According to BLYP, the (001) surface of perovskite CaNbO3 (8.2 Å film) (remark: doubtful: it includes the strain energy of another functional's geometry) has a surface energy per unit area of 1.02 J/m2. According to PET-MAD-S 1.6 (machine-learned potential), a Sn_Ti center in a sheet of HfZrTi2S8 (1 in 6) has a substitution energy E_sub of 3.20 eV. At the HSE06 level, a Li_i⁰ center in trigonal BaOsTeO6 (P312) (27-atom cell, from the pure elements) (remark: doubtful: it includes the strain energy of another functional's geometry) shows an energy of formation of -1.37 eV. According to LDA, Zr substituting for Al (site 2 of 2) in D022 VAl3 (I4/mmm) (6.67% Zr) has a DOS near EF (about ±0.4 eV) of 0.498 states/eV per atom. At the HSE06 level, the (11-20) surface of BaTlAs (P3m1) (9.2 Å film) shows a computed Eg (direct) of 1.192 eV. According to HSE06, the (010) surface of monoclinic SrPt2InSb (P2_1/m) (9.0 Å film) has a DOS near EF (about ±0.2 eV) of 0.414 states/eV per atom. According to PBEsol, the (110) surface of tetragonal Co2ZnAl3 (P4/mmm) (4.0 Å film) has an E_vac − EF of 4.67 eV. According to PBEsol, CuSnBiTe3 (P21/m) has a DOS near EF (about ±0.4 eV) of 0.261 states/eV per atom, a G_VRH of 14.37 GPa, a Hill-averaged Young's modulus of 37.15 GPa, a Poisson's ratio from the Hill-averaged bulk and shear moduli of 0.292, a longitudinal acoustic velocity (polycrystalline average) of 2.595 km s⁻¹ and an aggregate shear-wave velocity VS of 1.405 km s⁻¹.